Simulation summary

[r2SCAN+U] Ag3MnI2F6 in C2/m, #12: unsigned on-site spin magnetic moment (Mn, w/ SOC) = 2.53 μB, total spin moment (SOC included) = 2.68 μB per formula unit
[r2SCAN+rVV10] Hg2PaBr5 in I4/mmm, #139: unsigned on-site spin magnetic moment (Pa, w/ SOC) = 0.29 μB
[r2SCAN+rVV10] PuBr3-type AmBr3: unsigned on-site spin magnetic moment (Am, w/ SOC) = 5.70 μB, total spin moment (SOC included) = 5.85 μB per formula unit
[r2SCAN+U] Bi2NiMnO6 in P21/c, #14: unsigned on-site spin magnetic moment (Ni, w/ SOC) = 1.66 μB, unsigned on-site spin magnetic moment (Mn, w/ SOC) = 2.73 μB, total spin moment (SOC included) = 4.99 μB per formula unit
[r2SCAN+U] PbTiF5 in C2/c, #15: unsigned on-site spin magnetic moment (Ti, w/ SOC) = 0.69 μB
[r2SCAN+rVV10] RbLi2PuCl6 in R-3, #148: unsigned on-site spin magnetic moment (Pu, w/ SOC) = 4.54 μB, total spin moment (SOC included) = 4.86 μB per formula unit
[r2SCAN meta-GGA] Tl2Cr3S6 in C2/m, #12: unsigned on-site spin magnetic moment (Cr, w/ SOC) = 2.71 μB, total spin moment (SOC included) = 8.18 μB per formula unit
[r2SCAN+rVV10] Fr3TcO3 in P21/m, #11: unsigned on-site spin magnetic moment (Tc, w/ SOC) = 0.88 μB
[r2SCAN meta-GGA] Sc2VIr5B2 in P4/mbm, #127: unsigned on-site spin magnetic moment (V, w/ SOC) = 1.14 μB
[r2SCAN meta-GGA] GdInTeO6 in P312: unsigned on-site spin magnetic moment (Gd, w/ SOC) = 6.85 μB, total spin moment (SOC included) = 6.97 μB per formula unit
[r2SCAN+rVV10] PbPuBr6 in C2/m, #12: unsigned on-site spin magnetic moment (Pu, w/ SOC) = 3.82 μB, total spin moment (SOC included) = 3.86 μB per formula unit
[r2SCAN+U] HfV2MoO6 in R3, #146: unsigned on-site spin magnetic moment (Mo, w/ SOC) = 1.72 μB
[r2SCAN+U] BiCrTiO6 in P42nm: unsigned on-site spin magnetic moment (Cr, w/ SOC) = 2.38 μB
[r2SCAN meta-GGA] CeIr3B2 in P6/mmm, #191: unsigned on-site spin magnetic moment (Ce, w/ SOC) = 0.83 μB, total spin moment (SOC included) = 0.83 μB per formula unit
[r2SCAN meta-GGA] half-Heusler VCoSb: unsigned on-site spin magnetic moment (V, w/ SOC) = 1.56 μB, unsigned on-site spin magnetic moment (Co, w/ SOC) = 0.73 μB, total spin moment (SOC included) = 1.00 μB per formula unit
[r2SCAN meta-GGA] CoCr4Te8 in P-3m1, #164: unsigned on-site spin magnetic moment (Co, w/ SOC) = 0.71 μB, unsigned on-site spin magnetic moment (Cr, w/ SOC) = 3.14 μB, unsigned on-site spin magnetic moment (Te, w/ SOC) = 0.19 μB, total spin moment (SOC included) = 11.76 μB per formula unit